First-principles data

With our DFT code (r²SCAN), we obtain for aluminum-doped 4H-SiC with a doping concentration of 10^20.5 cm⁻³, annealed at 1200 °C after growth at 2200 °C, an anion share of 1 and a hydrogen pressure of 10^−1 bar (remark: hydrogen from H2 or its compound with the anion, whichever gives it the lower chemical potential) a log10 of the hole concentration in cm⁻³ of 20.50, an acceptor depth of 0.160 eV and a supersaturation Δμ of -0.153 eV.

Calculations on GaAs containing 10^17.9 Be atoms/cm³, grown at 600 °C and anion richness 0.5 (0 = anion-poor, 1 = anion-rich) with VASP (PBEsol) yield a log10 of the hole concentration in cm⁻³ of 17.85 and a supersaturation Δμ of -0.872 eV.